When Mg incorporated on the Hf sublattice neighboring Mg incorporated on the Hf sublattice (MgHf–MgHf) in m-hafnium(IV) oxide is calculated with PBE0 (remark: the host may rearrange around Mg_Hf–Mg_Hf(0)), the complex binding energy (Mg<sub>Hf</sub><sup>0</sup> + Mg<sub>Hf</sub><sup>0</sup> → (Mg<sub>Hf</sub>-Mg<sub>Hf</sub>)<sup>0</sup>, positive means attraction) is 0.75 eV. We ran HSE06 hybrid DFT on B on Mg's site next to Na on Mg's site in MgO [Fm-3m] (remark: some electrons of B_Mg(-2) may be the host's own) and found that its complex binding energy (n-type limit, E<sub>F</sub> = E<sub>c</sub>, positive means attraction) is -0.06 eV. We ran HSE06 hybrid DFT on Al incorporated on the Zr sublattice neighboring Al incorporated on the Zr sublattice (AlZr–AlZr) in monoclinic zirconium(IV) oxide (remark: the host may rearrange around Al_Zr–Al_Zr(+1); a lower state of Al_Zr–Al_Zr(+1) may be missing; the host may rearrange around Al_Zr(+1)) and found that its complex binding energy (Fermi level at the host's own trapped hole's level, positive means attraction) is 2.03 eV. We ran r2SCAN meta-GGA on S incorporated on the N sublattice neighboring a missing B atom (SN–VB) in zincblende boron nitride and found that its complex binding energy (S<sub>N</sub><sup>+1</sup> + V<sub>B</sub><sup>0</sup> → (S<sub>N</sub>-V<sub>B</sub>)<sup>+1</sup>, positive means attraction) is 2.49 eV and its complex binding energy (S<sub>N</sub><sup>+1</sup> + V<sub>B</sub><sup>-2</sup> → (S<sub>N</sub>-V<sub>B</sub>)<sup>-1</sup>, positive means attraction) is 4.17 eV. When a Be substitutional neighboring a Si substitutional (BeC–SiC) in cubic diamond (carbon) is calculated with HSE06 hybrid DFT, the complex binding energy (Be<sub>C</sub><sup>0</sup> + Si<sub>C</sub><sup>0</sup> → (Be<sub>C</sub>-Si<sub>C</sub>)<sup>0</sup>, positive means attraction) is 2.98 eV, the complex binding energy (Be<sub>C</sub><sup>-1</sup> + Si<sub>C</sub><sup>0</sup> → (Be<sub>C</sub>-Si<sub>C</sub>)<sup>-1</sup>, positive means attraction) is 0.26 eV and the complex binding energy (Be<sub>C</sub><sup>-2</sup> + Si<sub>C</sub><sup>0</sup> → (Be<sub>C</sub>-Si<sub>C</sub>)<sup>-2</sup>, positive means attraction) is -1.92 eV. We ran HSE06 hybrid DFT on Ge incorporated on the Si sublattice neighboring H at an interstitial site (Ge<sub>Si</sub>–H<sub>i</sub>) in β-trisilicon tetranitride and found that its complex binding energy (Ge<sub>Si</sub><sup>0</sup> + H<sub>i</sub><sup>+1</sup> → (Ge<sub>Si</sub>-H<sub>i</sub>)<sup>+1</sup>, positive means attraction) is 0.06 eV and its complex binding energy (Ge<sub>Si</sub><sup>0</sup> + H<sub>i</sub><sup>-1</sup> → (Ge<sub>Si</sub>-H<sub>i</sub>)<sup>-1</sup>, positive means attraction) is 0.68 eV. When antisite C on the Si sublattice neighboring Ge incorporated on the Si sublattice (CSi–GeSi) in 4H-carborundum is calculated with r2SCAN meta-GGA, the complex binding energy (C<sub>Si</sub><sup>0</sup> + Ge<sub>Si</sub><sup>0</sup> → (C<sub>Si</sub>-Ge<sub>Si</sub>)<sup>0</sup>, positive means attraction) is 0.09 eV. We ran HSE06 hybrid DFT on O on N's site next to a vacancy of N in wurtzite GaN [P63mc] and found that its complex binding energy (O<sub>N</sub><sup>+1</sup> + V<sub>N</sub><sup>+3</sup> → (O<sub>N</sub>-V<sub>N</sub>)<sup>+4</sup>, positive means attraction) is -1.21 eV, its complex binding energy (O<sub>N</sub><sup>+1</sup> + V<sub>N</sub><sup>+1</sup> → (O<sub>N</sub>-V<sub>N</sub>)<sup>+2</sup>, positive means attraction) is -0.39 eV, its complex binding energy (O<sub>N</sub><sup>+1</sup> + V<sub>N</sub><sup>0</sup> → (O<sub>N</sub>-V<sub>N</sub>)<sup>+1</sup>, positive means attraction) is 0.23 eV and its complex binding energy (O<sub>N</sub><sup>+1</sup> + V<sub>N</sub><sup>-1</sup> → (O<sub>N</sub>-V<sub>N</sub>)<sup>0</sup>, positive means attraction) is 0.88 eV.